We ran ωB97M-V//r2SCAN+rVV10 on SiH2(NHtBu)2 adsorbed on Ge(100)-(2×1), with one OH and one H on each dimer, and every OH on the same side of the row (coverage 0.39 × 10¹⁴ cm⁻², molecular state) (remark: not checked against measurements; at best metastable, as a reacted form is lower in r2SCAN+rVV10) and found that its binding energy to the surface (negative if bound) is -0.98 eV.
We ran optB88-vdW//rev-vdW-DF2 on CuCl adsorbed on Al/Cu-terminated η2-CuAl(001) (axes b < c < a) (remark: the same calculation in rev-vdW-DF2 missed its lab check) and found that its ΔE_ads (negative for stable adsorption) is -3.56 eV and its ΔE_f (vs. Cu(s), HCl(g), H₂(g)) is -1.54 eV.